Crystal  Symmetry  Method  Remark  Result
interface of InGaAs (43.75% In) with InAlP (18.75% In) on a (001) GaAs substrate  -  HSE06 + SOC  -  CBO (second layer relative to the first layer) 0.244 eV; VBO (first layer relative to the second layer) 1.01 eV; calculated band gap E_g of the first layer 0.784 eV; calculated band gap E_g of the second layer 2.04 eV
rutile GeO2  P42/mnm  HSE06  -  conduction-band DOS effective mass from HSE06 0.28 m_0; n-type Fermi surface complexity factor N_v*K* from HSE06 1; smallest principal electron effective mass (HSE06) 0.24 m_0; HSE06 electron effective mass along the heaviest direction 0.31 m_0; assured HSE06 conduction-band complexity factor 1; assured conduction-band density of states effective mass at the HSE06 level 0.28 m_0
Fm-3m Li2S(110)/P4mm PbTiO3(100) junction  -  r2SCAN+rVV10 with HSE06 band edges  -  VBO (film relative to the substrate) 0.612 eV; CBO (film relative to the substrate) 2.08 eV
R3m Sb2TeSe2(0001) on top of Cmc2_1 Ag5SbS4(110)  -  r2SCAN+rVV10  -  work of separation per unit area 0.262 J/m²; minimum distance across the interface d_min 2.94 Å; interfacial dipole shift -0.203 eV
Ta2N3Cl  C2/m  r2SCAN  the crystal is unstable  negative of the reaction energy with solid Cu 0.10 eV per Cu atom
Zr on Si(111)  -  r2SCAN  -  γ_int -1.34 J/m²
L12 LuAl3  Pm-3m  r2SCAN  -  exothermicity of the reaction with Mg(s) 0.00 eV per Mg atom; relative mass increase Δm/m_0 for the first Mg uptake step 0.0 %
Cmce Ga(100) on top of Pmn2_1 Ag3PS4(010)  -  r2SCAN+rVV10  this method failed a lab check: work of separation  work of separation per unit area 0.606 J/m²
P6_3/mmc WS2(0001)/F-43m AlP(110) junction  -  r2SCAN+rVV10 with HSE06 band edges  -  VBO (film relative to the substrate) 0.891 eV; CBO (film relative to the substrate) 0.129 eV
Hf7Ti2CdSn2  P4/mmm  r2SCAN  -  ρ 11.37 g/cm³; cohesive energy of the solid 5.31 eV/atom; N(E_F) 0.724 per eV per atom
Fm-3m NaBr(100) on top of I4/mcm SrS2(001), coincidence cell 2  -  r2SCAN+rVV10  -  work of separation per unit area 0.316 J/m²; minimum distance across the interface d_min 2.90 Å; interfacial dipole shift -0.233 eV
P6_3/mmc InSe(0001) on top of P6_3/m Ca5P3O12F(11-20)  -  r2SCAN+rVV10  -  work of separation per unit area 0.274 J/m²; minimum distance across the interface d_min 2.89 Å; interfacial dipole shift 0.214 eV
P4_2/mnm IrO2(100) on top of Fm-3m Pd(110), coincidence cell 2  -  r2SCAN+rVV10  -  work of separation per unit area 2.42 J/m²; minimum distance across the interface d_min 1.99 Å; ΔΦ (film relative to the substrate) 1.34 eV
Fm-3m NaF(100)/P-3m1 MgO2H2(0001) junction  -  r2SCAN+rVV10 with HSE06 band edges  -  VBO (film relative to the substrate) -2.34 eV; CBO (film relative to the substrate) -0.0474 eV
P6_3/mmc Sr(10-10) on a Fm-3m SrF2(111) substrate  -  r2SCAN+rVV10 with HSE06 band edges  this method failed a lab check: a barrier's change between two metals on one substrate  Φ_Bn 1.14 eV; Φ_Bp 7.93 eV
F-43m GaSb(110) on top of Immm Rb2PtS2(001)  -  r2SCAN+rVV10  -  work of separation per unit area 0.291 J/m²; minimum distance across the interface d_min 3.62 Å; interfacial dipole shift 2.13 eV